Computed values

PBEsol run on Cd2SnSe3S (Cm) finished: volume = 28.0 Å³/atom
r2SCAN+SOC run on In7Te (Fm-3m), +0.8% uniaxial strain along [111] (remark: doubtful: the k-mesh, or the interpolation on it, may be too coarse) finished: density of states within about 0.2 eV of the Fermi level = 0.356 states/eV per atom
PBEsol run on MoGeO4 (Pmmm) finished: density of states within about 0.4 eV of the Fermi level = 0.369 states/eV per atom, spin polarisation near the Fermi level = 25.83 %, largest spin moment on one atom = 0.579 μB
PBEsol run on Au3Sn (I4/mmm) finished: reflectance at 589 nm = 76.94 %, refractive index at 589 nm = 2.000, extinction coefficient at 589 nm = 5.069, extinction coefficient at 193 nm = 1.919, lowest optical phonon at the zone centre (negative if imaginary) = 67.42 cm⁻¹
r²SCAN run on GeSiC (I-4m2), +1.5% biaxial strain in the (001) plane finished: density of states within about 0.2 eV of the Fermi level = 0.065 states/eV per atom, energy relative to the unstrained cell = 4.927 meV/atom, mean in-plane stress, positive in tension = 3.916 GPa
PBEsol+DMFT run on MgCo2O3 (C2/m) finished: largest lasting moment of a d shell in the paramagnet = 2.873 μB, largest instantaneous moment of a d shell = 2.895 μB
HSE06 run on LiNbCoAl (P4/nmm) finished: calculated band gap = 0.00 eV
LDA run on Ge2Bi2Se5, sheet, +1% biaxial strain in its plane finished: ionization energy = 5.67 eV
HISS run on K2Li2HfS4 (C2/m), on the lattice of K2Li2HfSe4 finished: bulk modulus = 20 GPa
PET-MAD-S 1.6 (machine-learned potential) run on CdHfRh4Zn2 (P4/mmm) (remark: without LO-TO splitting) finished: highest zone-center phonon frequency = 233 cm-1
PBEsol run on Co4PtNi3 (C2/m), -2.25% biaxial strain in the (100) plane finished: density of states within about 0.2 eV of the Fermi level = 1.088 states/eV per atom, spin polarisation near the Fermi level = -68.98 %, largest spin moment on one atom = 1.803 μB, energy relative to the unstrained cell = 20.70 meV/atom, mean in-plane stress, positive in tension = -13.17 GPa
HSE06 run on TiRuNi3In3 (Amm2) finished: density of states within about 0.2 eV of the Fermi level = 0.395 states/eV per atom
HSE06 run on ordered CdMnSe0.5Te1.5 (P3m1) finished: largest spin moment on one atom = 4.555 μB
HSE06 run on Ba2NiCu3Si2 (P3m1) finished: formation energy = -0.31 eV/atom
SCAN run on CsHgAlCl6 (P312) finished: volume = 32.1 Å³/atom
HSE06 run on Ag2CuAl2 (I4/mmm), on the lattice of Ag2CuIn2 finished: calculated band gap = 0.00 eV